First-principles data

aluminum nitride, calcium–boron defect pair (Ca_Al–B_Al), charge 0, spin 1/2, about Cs symmetry, nucleus: Al with 4 N at 1.88 to 1.90 Å, 4.59 Å from the atom with the most spin, mean of 2 alike
functional: DD-PBE0 on HSE06 geometries
remark: the isotropic part lacks core polarization
isotropic hyperfine parameter a for ²⁷Al: 3.37 MHz
²⁷Al anisotropic hyperfine constant b (A∥ = a + 2b): 1.16 MHz

α-alumina, nickel dopant on an aluminum site (Ni_Al), charge -1, spin 1, about C3 symmetry, nucleus: Al with 6 O at 1.89 to 1.94 Å, 2.62 Å from the atom with the most spin
functional: PBEsol on HSE06 geometries
remark: the isotropic part lacks core polarization
isotropic hyperfine parameter a for ²⁷Al: -2.09 MHz
²⁷Al anisotropic hyperfine constant b (A∥ = a + 2b): 0.90 MHz